First-principles data

[r2SCAN meta-GGA] Pt₂ZnSe₃ [P3̄m1]: real permittivity ε′ at 633 nm = 9.1, imaginary dielectric function ε_2(633 nm) = 19
[HSE06 hybrid DFT] K2PO3F [Pnma]: calculated VBM–CBM gap = 6.41 eV